Calculated properties

With ωB97M-V//ωB97X-D3(BJ), we obtain for the product complex of the gas-phase protolysis Ti(CH3CH(CH3)O)4 + HCl → Ti(CH3CH(CH3)O)3Cl + CH3CH(CH3)OH (singlet) (remark: not checked against measurements) an enthalpy at 298 K relative to the separated reactants of -77.2 kJ/mol.
With PBEsol ΔSCF on r2SCAN geometries, we obtain for a nearest-neighbor Cu<sub>i</sub>–Ca<sub>Hf</sub> pair in monoclinic hafnium(IV) oxide (charge -1, atom: O with 1 Cu at 1.97 Å, 2 Hf at 2.04 to 2.10 Å and 1 Ca at 2.30 Å, 2.0 Å from the defect) (remark: such values missed their lab check) a core-level O 1s binding-energy shift (relative to the same site in the perfect crystal) of -0.25 eV and a core-level O 1s binding-energy shift (relative to the mean over O's sites in the perfect crystal) of -0.49 eV.
Calculations on gallium-doped Hf<sub>0.75</sub>Zr<sub>0.25</sub>O<sub>2</sub> in the polar Pca2_1 phase, Ga on 6.25% of cation sites with compensating V_O on 1.56% of O sites (no applied stress, one quasirandom Hf<sub>23</sub>Zr<sub>7</sub>Ga<sub>2</sub>O<sub>63</sub> supercell, single-domain homogeneous reversal, Pbcm-mediated, O crossing from one side of the cation planes to the other) with r2SCAN+rVV10 yield a volume per cation site (at the transition state) of 32.33 Å³ and a theoretical band gap (at the transition state) of 3.81 eV.
With binary-encounter-Bethe (BEB) theory on G0W0 levels//ωB97X-D3(BJ), we obtain for gaseous Rh(CO)(PMe3) (name: carbonyl(trimethylphosphine)rhodium) (remark: not checked against measurements) a total electron-impact ionization cross section at 8 eV of 0.342 Å², a total electron-impact ionization cross section at 10 eV of 1.61 Å², a total electron-impact ionization cross section at 12 eV of 3.14 Å², a total electron-impact ionization cross section at 15 eV of 5.65 Å², a total electron-impact ionization cross section at 20 eV of 10.9 Å² and a total electron-impact ionization cross section at 30 eV of 18.1 Å².
Calculations on GeH<sub>4</sub> on fluorinated cubic bixbyite In<sub>2</sub>O<sub>3</sub>(111) with F_br at 3.4 nm⁻² (molecular adsorption, coverage 0.56 nm⁻²) with rev-vdW-DF2//r2SCAN+rVV10 (remark: not checked against measurements; at best metastable, as a reacted form is lower in r2SCAN+rVV10) yield an adsorption energy (negative if bound) of -0.39 eV.
With RPBE//r2SCAN+rVV10, we obtain for the removal of one surface atom as AuF(g) on Au(111) surface carrying 6.9 adsorbed fluorine atoms per nm², with no termination before adsorption (surface unit cell of 0.87 nm²) (remark: not checked against measurements; a rebuilt layer, which a real surface needn't reach; an upper bound) a removal energy (at the easiest site found, with any ligands taken from the surface) of 2.07 eV.
Calculations on a nearest-neighbor Si<sub>C</sub>–As<sub>Si</sub> pair in 4H-carborundum (4H polytype, charge 0, spin 1/2, on the hexagonal site of C and the quasi-cubic site of Si, about Cs symmetry, nucleus: Si with 3 Si at 2.16 to 2.18 Å and 1 As at 2.21 Å, part of the defect, 2.21 Å from the atom with the most spin) with r2SCAN on HSE06 geometries (remark: this charge is never the stable one; rough, as it's sensitive to the k-mesh; the isotropic part lacks core polarization) yield an isotropic ²⁹Si hyperfine coupling a of -21.1 MHz and an axial ²⁹Si hyperfine coupling b (A∥ = a + 2b) of -1.40 MHz.
Calculations on wurtzite GaN co-doped with Zn (16.7% of cation sites) and Si (16.7% of cation sites) ((0001)-oriented film at -2% epitaxial strain, biaxial, one Ga<sub>32</sub>Zn<sub>8</sub>Si<sub>8</sub>N<sub>48</sub> special quasirandom structure, uniform switching through the hexagonal layered (h-BN-type) phase) with r2SCAN+rVV10 (remark: not checked against measurements) yield a switching barrier of 643.2 meV per formula unit, an energy of the reversed state relative to the start, with the dopants left in place of 2.2 meV per formula unit and a spontaneous polarization (half the charge switched along c) of 145.7 μC/cm².
Calculations on N trapped at a vacancy of Ti in RuTi (space group Pm-3m) (N next to 1 Ru and 4 Ti, one Ru atom moved from its own site to a site of Ti, including the vacancy's formation, N taken from NH3 with release of H2, removed Ti referred to the pure element) with RPBE on rescaled r2SCAN geometries (remark: not checked against measurements) yield a solution energy (without zero-point energy) of 4.01 eV and a solution energy (with zero-point energy from r2SCAN) of 3.61 eV.
Calculations on Ag in place of one N atom 2.1 Å below the TiN(100) surface with RPBE on rescaled rev-vdW-DF2 geometries (remark: the same calculation in rev-vdW-DF2 missed its lab check on pure metals) yield a substitution energy (Ag taken from solid Ag, N returned to gaseous NH3 minus 3/2 H2) of 7.35 eV and a segregation energy (from the like site 4.3 Å deep, negative if this site is favored) of -0.05 eV.
Calculations on a nearest-neighbor V<sub>Ge</sub>–V<sub>Ge</sub> pair in zinc blende SiGe (alloy with ordered site occupancy, spin-only moment 1 μ_B at charge state -1, 0 μ_B at charge state -2) with HSE06 hybrid DFT (remark: the same atoms are lower as another defect; such values missed their lab check) yield an emission width at 0 K (electron capture at charge -1) of 0.15 eV and an emission width at 0 K (hole capture at charge -2) of 0.06 eV.
With r2SCAN+rVV10//rev-vdW-DF2, we obtain for the reaction Zr(CH3)2(Cp)* → Zr(CH3)(Cp)* + CH3* on Al-terminated D023-ZrAl3(110) (remark: the same calculation in rev-vdW-DF2 missed its lab check) an activation barrier from the adsorbed reactant of 0.32 eV.
With r2SCAN meta-GGA, we obtain for an O atom (bonded to 3 In and 1 Ga; 3.18 Å from the defect) at interstitial H (charge -1; as H on metal; nearest metals Zn at 1.6 Å, In at 2.4 Å, Ga at 2.9 Å, In at 3.0 Å and In at 3.0 Å) in amorphous In-Ga-Zn oxide (In:Ga:Zn = 4:1:1) (remark: not checked against measurements; a learned potential made the glass; usually not the lowest form at this charge; without the cell's charged background, about 0.2 eV higher per unit of positive charge; with the core hole its sign may differ) an initial-state O 1s binding-energy shift (relative to its element's mean in the defect-free film) of 0.71 eV and an initial-state O 1s binding-energy shift (relative to the same atom without the defect) of -0.14 eV.
With optB86b-vdW on r2SCAN geometries, we obtain for Ge migration by the interstitial mechanism in W2C (space group P-31m) (remark: not checked against measurements) a migration barrier (within the (001) plane) of 0.85 eV, a migration barrier (in all three dimensions) of 2.39 eV and a solution energy at the highest saddle (against bulk Ge) of 5.78 eV.
Calculations on one impact of a neutral 35 eV Ar atom on ML WSe<sub>2</sub> (along the surface normal, aimed 0.1 Å off the outermost atom (Se), line of flight 0.10 Å from Se at the top and 1.81 Å from W 1.7 Å down from the top, substrate at 0 K) with r2SCAN molecular dynamics (remark: not checked against measurements; one trajectory, not a mean) yield a number of the slab's bonds left broken (between the atoms that remain, after relaxing) of 0.00.
Calculations on an N atom (in a molecule with no bond to the surface; bonded to C and W; one of 2 alike) of intact adsorbed W(NtBu)2(NMe2)2 on hydroxyl-terminated α-Al<sub>2</sub>O<sub>3</sub>(0001) at a bridging OH coverage of 15.3 nm⁻² (surface concentration Γ = 0.73 nm⁻²) with r2SCAN on r2SCAN+rVV10 geometries yield a Bader charge of N (ground state) of -1.25 e, a Bader charge of N (with the core hole, counting its charge) of -1.13 e and an adsorbate's gain of Bader electrons with the core hole (which overstates the charge transfer) of 0.06.
With r2SCAN meta-GGA, we obtain for a Rh<sub>Ga</sub> center in β-gallium sesquioxide (space group C2/m, no. 12) (Ga site with O coordination number 6 and average bond distance 2.00 Å, supercell moment 1 μB for charge +1, 0 μB for charge 0) (remark: such values missed their lab check) an emission width at 0 K (electron capture at charge +1) of 0.49 eV.
Calculations on a Zn atom (bonded to 5 O at 1.92 to 2.35 Å) in amorphous InGaZnO_x (In/Ga/Zn molar ratio 5/1/3) (pristine structure from quench run 5) with r2SCAN with semicore states (remark: such values missed their lab check; a learned potential made the glass) yield a quadrupole coupling C_Q of ⁶⁷Zn of -18.4 MHz.
With rev-vdW-DF2, we obtain for atomically adsorbed hydrogen on N(CH<sub>3</sub>)<sub>2</sub>-covered Al<sub>3</sub>Ta(110) (Al-terminated, initial N(CH<sub>3</sub>)<sub>2</sub> coverage 3.6/nm²) (1.4 nm² surface supercell) a shortest bond from adsorbate H to surface Ta of 1.83 Å and a shortest bond from adsorbate H to surface Al of 1.90 Å.
Calculations on a Ni<sub>Zn</sub> center in MgZnSe<sub>2</sub> (space group P-4m2, no. 115) (ordered alloy) with HSE06 hybrid DFT (remark: less sure for a partly filled d or f shell; the host's gap may be too narrow; this method missed its lab check) yield a transition level above valence band (0/-1) of 2.24 eV and a transition level below conduction band (0/-1) of 0.70 eV.
Calculations on P on Se's site in Ge4Se3S (space group P-1) (an ordered alloy, on the 2i site with 3 Ge neighbours at a mean 2.56 Å) with HSE06 hybrid DFT (remark: a charge may not be stable; not checked against measurements) yield a transition level above valence band (+1/-1) of 0.07 eV and a transition level below conduction band (+1/-1) of 1.40 eV.
Calculations on a Ga atom (bonded to 4 O; 2.06 Å from the defect) at an O vacancy (charge +2; the missing O was bonded to 2 Ga and 1 Zn; nearest metals Zn at 1.5 Å, Ga at 2.1 Å, Ga at 2.9 Å, Zn at 3.1 Å and Ga at 3.3 Å) in amorphous GaZnO_x (Ga/Zn = 1/1) with LAK on r2SCAN geometries (remark: such values missed their lab check; a learned potential made the glass; includes a lasting rearrangement of the glass) yield a quadrupole coupling C_Q of ⁷¹Ga of 15.0 MHz.
Calculations on an ordered monolayer of the sulfonic acid C8H18O3S (R-SO3H → RSO3* + H*, R = octyl, H* on a surface anion) on pristine AlN(10-10) (2.59 molecules/nm², 2 per cell) with rev-vdW-DF2 (remark: this kind of calculation missed its lab check; such changes were mostly too negative) yield a change in work function on coating (the step in the vacuum level, with no band bending) of -0.33 eV.
With r2SCAN meta-GGA, we obtain for Ge-doped AlSb (F-43m, 6.25% of Sb sites substituted, 1.1×10²¹ cm⁻³) (ordered array of charge-neutral dopants, undoped lattice constants from r2SCAN+rVV10) (remark: not checked against measurements) a change from spin-orbit coupling in the Fermi level's depth in the band (undoped host with as many holes in rigid bands) of 0.159 eV.